r2SCAN+rVV10 run on Ge2Te3 (R-3m), temperature: 300 (remark: without scattering by electrons; metallic, and in good metals electrons carry most of the heat; the lattice part leaves out scattering by electrons, so may be too high) finished: highest directional κL at room temperature (r2SCAN+vdW) = 2.5 W m⁻¹ K⁻¹, isotopically pure average lattice thermal conductivity at room temperature (r2SCAN, BTE) = 1.90 W m⁻¹ K⁻¹, κ_lat along the a axis at room temperature from the phonon Boltzmann equation in r2SCAN = 2.48 W m⁻¹ K⁻¹, lattice thermal conductivity along the b axis at room temperature (BTE, r2SCAN) = 2.48 W m⁻¹ K⁻¹, lattice thermal conductivity κL in the c direction at room temperature from the phonon BTE with the r2SCAN functional = 0.67 W m⁻¹ K⁻¹
r2SCAN+rVV10 run on tetragonal BiOI (P4/nmm) finished: highest directional κL at room temperature (r2SCAN+vdW) = 3.7 W m⁻¹ K⁻¹
r2SCAN+rVV10 run on InGeS3 (R-3) finished: highest directional κL at room temperature (r2SCAN+vdW) = 7.6 W m⁻¹ K⁻¹
r2SCAN+rVV10 run on LiHgVO4 (P-421m) finished: highest directional κL at room temperature (r2SCAN+vdW) = 3.6 W m⁻¹ K⁻¹
r2SCAN+rVV10 run on InS (P63/mmc) finished: highest directional κL at room temperature (r2SCAN+vdW) = 14.3 W m⁻¹ K⁻¹
r2SCAN+D4 run on GaS (R-3m) finished: highest directional κL at room temperature (r2SCAN+vdW) = 34.0 W m⁻¹ K⁻¹
r2SCAN+rVV10 run on SiSeS (P21/c) finished: highest directional κL at room temperature (r2SCAN+vdW) = 6.0 W m⁻¹ K⁻¹
r2SCAN+rVV10 run on SiSe (Cmc21) finished: highest directional κL at room temperature (r2SCAN+vdW) = 17.0 W m⁻¹ K⁻¹